crystal & space group & case & method & result \\
\hline
LiSi2P3 & Cmc21 & (110) surface, slab: large & the study of adsorption in HSE06 (starting from r2SCAN's structures) & adsorption energy of H by HSE06 0.01 eV \\
monoclinic Y5TaWO12 & C2 & - & HSE06 & formation energy -3.3 eV per atom \\